DFT results

| compound | theory | remark | fragmentation energy at 0 K [eV] |
|---|---|---|---|
| fragmentation of gaseous PtOF₂⁺ to PtOF⁺ and a neutral F atom | ωB97M-V//ωB97X-D3(BJ) | not checked against measurements | 2.52 |
| gas-phase dissociation SiCl2(SMe)⁻ → SiCl2 + SMe⁻ | ωB97M-V//ωB97X-D3(BJ) | not checked against measurements | 2.68 |
| the gas-phase dissociation MgCl(OtBu)⁻ → MgCl⁻ + OtBu | ωB97M-V//ωB97X-D3(BJ) | not checked against measurements | 3.18 |
| NiCl(C₂H₄)⁻ + Cl dissociation channel of isolated NiCl₂(C₂H₄)⁻ | ωB97M-V//ωB97X-D3(BJ) | not checked against measurements; unsure, as CCSD(T) disagrees; the double hybrid and the other functionals disagree | 4.16 |
| the gas-phase dissociation MoSF2⁻ → MoSF + F⁻ | ωB97M-V//ωB97X-D3(BJ) | not checked against measurements | 4.19 |
| fragmentation of gaseous MoO₂F⁺ to MoOF⁺ and a neutral O atom | ωB97M-V//ωB97X-D3(BJ) | not checked against measurements; unsure, as CCSD(T) disagrees | 4.85 |
| gas-phase dissociation Sn(NHMe)4⁺ → Sn(NHMe)3⁺ + NHMe | ωB97M-V//ωB97X-D3(BJ) | not checked against measurements | 1.48 |
| gas-phase dissociation Rh(EtCp)⁺ → Rh + EtCp⁺ | ωB97M-V//ωB97X-D3(BJ) | not checked against measurements; a ground state's spin is unsure; an atom's spin-orbit lowering may be too small | 4.87 |
| gas-phase dissociation Rh(MeCp)(CO)⁻ → Rh(CO) + MeCp⁻ | ωB97M-V//ωB97X-D3(BJ) | not checked against measurements | 2.59 |
| SiOCl⁻ + Br dissociation channel of isolated SiOClBr⁻ | ωB97M-V//ωB97X-D3(BJ) | not checked against measurements | 2.18 |
| formation of the Rh(CO)⁻ product ion from gas-phase Rh(C₂H₄)(CO)⁻ by C₂H₄ loss | ωB97M-V//ωB97X-D3(BJ) | not checked against measurements; unsure, as CCSD(T) disagrees | 1.74 |
| gas-phase dissociation AlMe2(tBu)⁻ → AlMe2 + tBu⁻ | ωB97M-V//ωB97X-D3(BJ) | not checked against measurements; the ion is at best metastable | 3.16 |